HfO2 (Pca21) / r2SCAN / Raman shift of the strongest line: 380 cm-1 / area percentage of the strongest Raman peak: 11 / Raman efficiency of the strongest peak: 52 ×10⁻⁹ per cm per sr / total Raman scattering efficiency S: 490 ×10⁻⁹ per cm per sr / average electronic dielectric constant: 4.70 [experiment: HfO2 (phase not stated): electronic permittivity = 4 (refractive index squared)]
F6MgMn2 (P42/mnm), at 300 K / r2SCAN+U / κ_lat: 6.7 W/(m K) / isotopically pure lattice thermal conductivity: 6.7 W/(m K) / lattice thermal conductivity at a grain size of 100 nm: 5.2 W/(m K) / thermal diffusivity due to phonons: 2.3 mm²/s / ρc_v: 2.86 MJ/(m³ K) / mode-heat-capacity-weighted average anharmonic linewidth as a percentage of frequency: 2.5
O4PbS (Pnma), free holes / HSE06+SOC / thermoelectric power at 600 K and a carrier density of 1e+18 cm⁻³: 712 μV/K / thermoelectric power at 600 K and a carrier density of 1e+19 cm⁻³: 514 μV/K / thermoelectric power at 600 K and a carrier density of 1e+20 cm⁻³: 321 μV/K / thermoelectric power at 600 K and a carrier density of 1e+21 cm⁻³: 156 μV/K
LiUO2(AsO4)·4H2O (P4/n) / r2SCAN+rVV10 and r2SCAN / mean energy of the longitudinal polar phonons: 56 meV
Se2Te4W3 (P3m1) / r2SCAN+rVV10 / energy above hull (E_hull): 61 meV atom⁻¹ / cohesive energy E_c: 4.73 eV per atom / ρ: 9.14 g/cm³ / formation enthalpy with spin-orbit coupling: -0.191 eV per atom
monoclinic Gd2MoO6 / PBEsol+U (remark: without LO-TO splitting) / highest-frequency Γ mode without LO–TO splitting: 851 cm-1
O6Si2Ti (C2/c), at 600 K / r2SCAN / median mean free path of heat carriers: 11 nm / median v_g of heat-carrying phonons: 3.9 km s⁻¹ / median lifetime of heat-carrying phonons: 3.0 ps
Ag2Ba2F2STe (P4mm), CB electrons / r2SCAN+SOC / thermoelectric power at 600 K and a carrier density of 1e+18 cm⁻³: -459 μV/K / thermoelectric power at 600 K and a carrier density of 1e+19 cm⁻³: -265 μV/K / thermoelectric power at 600 K and a carrier density of 1e+20 cm⁻³: -103 μV/K